First-principles data

We ran DFT (r2SCAN) on the Sc2InS (11-20) surface [R-3m, rhombohedral] (t_film = 5.3 Å) and found that its work function is 3.28 eV.
We ran r²SCAN+rVV10 on the PdNiIn2Bi (11-20) surface [P3m1, trigonal] (t_film = 4.5 Å) and found that its work function is 4.32 eV.
When a two-dimensional crystal of ScCl (scandium monochloride) [R-3m, rhombohedral] (1 monolayer) is calculated with TM, the work function is 4.39 eV.
When a film, in (010) orientation, of Sr3PdCu (roughly 8 angstroms thick, using the ordered phase's crystallographic axes, outermost strontium atoms replaced by calcium) is calculated with hybrid DFT (HSE06), the work function is 2.91 eV.
We ran DFT (PBEsol) on the ZrPo (10-10) surface [P6_3/mmc, hexagonal] (t_film = 6.5 Å) and found that its work function is 3.65 eV.
We ran DFT (LDA) on the B1 yttrium monosulfide (001) surface (t_film = 16.4 Å) and found that its work function is 2.67 eV.
When Cd substituting for In in a sheet of In2Si2P3Br3 (25% Cd) is calculated with PBEsol+D3(BJ) (remark: doubtful), the work function is 5.76 eV.
When the Sr2CuO2ClI (100) surface [I4mm, tetragonal] (t_film = 7.9 Å) is calculated with BEEF-vdW, the work function is 4.67 eV.
When the (101) surface of Zr5MoRh4 [P4/mmm] (12.9 Å film) is calculated with HSE12s, the work function is 3.89 eV.
We ran DFT (r2SCAN) on a film, in (110) orientation, of Ta5W4Ru (approximately 9 Å thick) and found that its work function is 4.80 eV.
We ran hybrid DFT (HSE06) on the (11-20) surface of SrCaAu2Sn2 [P-3m1] (9.6 Å film) and found that its work function is 3.87 eV.
When a film, in (101) orientation, of La2PdGa10 (roughly 13 angstroms thick, using the ordered phase's crystallographic axes, outermost gallium atoms replaced by aluminum) is calculated with hybrid DFT (HSE06), the work function is 4.08 eV.